Rb2SiTe3O12 (R-3m) by r2SCAN meta-GGA -> electron density-of-states effective mass 0.33 mₑ, N_c at 300 K 4.8e+18 cm^-3, ΔE to next CB 3.74 eV, hole effective mass 4.6 mₑ, m_h* (DOS) 9.0 mₑ, N_v at 300 K 6.8e+20 cm^-3
LaPtZn3 (Cmcm) by r2SCAN meta-GGA -> mean Bader charge on lanthanum atoms 1.59 e, mean Bader charge on platinum atoms -1.41 e, mean Bader charge on zinc atoms -0.06 e
ordered TlI0.4Cl0.6 (C2/m) by r2SCAN+rVV10 -> V_zz(I) -1.82 ×10²¹ V/m², EFG asymmetry parameter η at the I site 0.95, magnitude of the I quadrupole coupling constant 30.4 MHz, highest nuclear quadrupole resonance frequency of iodine 8.09 MHz
Sc2HfCo5B2 (P4/mbm) by r2SCAN meta-GGA -> average Bader volume of Sc 9.8 Å3, average Bader volume of Hf 13.5 Å3, average Bader volume of Co 13.8 Å3, average Bader volume of B 8.8 Å3
LaFe2GeSi (I4mm) by r2SCAN meta-GGA -> absorption cross section per unit volume of a small sphere in water from 400 to 700 nm 15 μm²/μm³, absorption cross section per unit volume of a small sphere in water from 700 to 1350 nm 6.3 μm²/μm³
La2Zn3Ga4Al (P-4m2) by r2SCAN meta-GGA (remark: metallic, and in good metals electrons carry most of the heat) -> Pugh's ductility index (B/G) 1.73, longitudinal sound velocity 4.63 km/s, shear-wave speed c_s 2.64 km/s, mean sound speed 2.94 km/s, Debye temperature 324 K, theoretical minimum κ_L 0.76 W/m-K
GdScCCl2 (P3m1) by r2SCAN+rVV10 -> ab-plane hole mass 1.6 mₑ, hole effective mass along the c axis 36 mₑ
HoAuSn (P63mc) by r2SCAN meta-GGA -> unscreened plasma energy of the conduction electrons 1.69 eV, smallest principal Drude plasma energy ħω_p 1.12 eV, first (lowest) plasmon energy 13.45 eV, solar energy absorption of an opaque layer 49 %, visible light transmission (VLT) through a 10 nm film 14 %, energy width ΔE of the hyperbolic window 0.00 eV
CsTiP2O7 (P21/c) by r2SCAN+U -> C46 -1.0 GPa
NbVGe4 (C2/m) by r2SCAN meta-GGA -> shear modulus of elasticity 117 GPa, Young's modulus 278 GPa, Poisson's coefficient ν 0.19, ρ_calc 7.80 g/cm3, bulk modulus (K) 147 GPa, universal anisotropy index (5G_V/G_R + K_V/K_R − 6) 0.82
Cs6K3AlBi4 (P63/mmc) by r2SCAN+rVV10 -> DOS-weighted average of E − E_VBM over occupied Bi 6s states -9.47 eV, per-atom electron population of the occupied Bi(6p) states 4.5, DOS-weighted average of E − E_VBM over occupied Bi 6p states -0.73 eV
ScPt3Al2 (P63/mmc) by r2SCAN meta-GGA -> density of states at the Fermi level with spin-orbit coupling 0.23 per eV per atom, cohesive energy per atom with spin-orbit coupling (SOC) 5.66 eV per atom